DFT results

We ran r2SCAN on the recoil ejection of SO3 from the surface of monolayer MoS2 decorated with O at 5.7 per nm² (kick along the outward normal to the group SO3 as a whole with ligands that it shared with its neighbours, which has 1 S-Mo, 1 S-O and 1 O-Mo bonds to the surface and whose S lies 1.18 Å below the highest atom, 1.40 nm² cell at 0 K) and found that its mean Bader charge of the Mo bonded to it (before the kick) is 2.32 e and its mean Bader charge of the O bonded to it (before the kick) is -1.26 e.